Within HSE06, a neutral Zn-on-Pd antisite (next to 4 Mo and 8 Pd) in MoPd6Zn (P4/mmm) (32-atom cell) is found to have an electronic density of states near the Fermi level (within about 0.4 eV) of 0.349 states/eV per atom.
The neutral point defect N_{i} in Ba2Mg6Ge3 (P31m, #157) (supercell size: 33 atoms) was studied in PBEsol, where its electronic density of states near the Fermi level (within about 0.4 eV) equals 0.374 states/eV per atom.
Within r2SCAN+SOC, a neutral Pd vacancy (site 3 of 5) in NbPd14Ag (P4/mmm) (32-atom cell) is found to have an electronic density of states near the Fermi level (within about 0.4 eV) of 1.020 states/eV per atom.
Within rVV10, Hf3TiSe5Te3 (P3m1, #156) is found to have an electronic density of states near the Fermi level (within about 0.4 eV) of 0.328 states/eV per atom.
Within LDA, Ce substituting for La in LaPdGa5 (P4/mmm) (1 in 4) is found to have an electronic density of states near the Fermi level (within about 0.4 eV) of 0.559 states/eV per atom.
Within HSE06, the neutral point defect B_{i} in CrB2 (P63/mmc, #194) (supercell size: 48 atoms) is found to have an electronic density of states near the Fermi level (within about 0.4 eV) of 0.193 states/eV per atom.
Within r2SCAN, the point defect Mn_{Ti} (site 1 of 2) in CrTiHfN3 (Cm, #8) (substituted fraction x = 1/6) is found to have an electronic density of states near the Fermi level (within about 0.4 eV) of 0.326 states/eV per atom, a spin polarisation in the vicinity of the Fermi level of -5.77 %, a net spin magnetic moment per cell of 18.42 μB and a highest spin moment of any atom of 3.875 μB.
The point defect Cd_{Al} in cubic Laves phase LaAl2 (Fd-3m, #227) (substituted fraction x = 1/32) was studied in HSE06, where its electronic density of states near the Fermi level (within about 0.4 eV) equals 0.449 states/eV per atom.
Within r2SCAN+SOC, VRuCoPt (Pmmm) is found to have an electronic density of states near the Fermi level (within about 0.4 eV) of 0.735 states/eV per atom.
Within r2SCAN, the point defect Hf_{Ti} (site 1 of 7) in Ti13Nb3 (Amm2, #38) (substituted fraction x = 1/26) is found to have an electronic density of states near the Fermi level (within about 0.4 eV) of 1.295 states/eV per atom.
The neutral point defect V_{Cu} (12-fold site) in AgCu5P (P4/mmm, #123) (supercell size: 28 atoms) was studied in r2SCAN, where its electronic density of states near the Fermi level (within about 0.4 eV) equals 0.349 states/eV per atom.
Within r2SCAN+SOC, SrRuIrGa2 (I-4m2, #119) is found to have an electronic density of states near the Fermi level (within about 0.4 eV) of 0.732 states/eV per atom.
Mn4PSbAs2 (Cm, #8) was studied in PBEsol, where its electronic density of states near the Fermi level (within about 0.4 eV) equals 0.692 states/eV per atom, its spin polarisation in the vicinity of the Fermi level equals -38.50 %, its highest spin moment of any atom equals 1.824 μB and its E_mix (ref. Mn4PAs3 and Mn4PSb3, both Pm) equals 33.57 meV atom⁻¹.
Within WC, the point defect Ag_{Cu} (site 3 of 5) in Pt7Cu5 (P4mm, #99) (20% Ag-doped) is found to have an electronic density of states near the Fermi level (within about 0.4 eV) of 0.975 states/eV per atom.
Within r2SCAN, MgAg2TeSe4 (Imma, #74) is found to have an electronic density of states near the Fermi level (within about 0.4 eV) of 0.293 states/eV per atom.
Within optB88-vdW, Na3AuIn2 (Fd-3m) is found to have an electronic density of states near the Fermi level (within about 0.4 eV) of 0.342 states/eV per atom.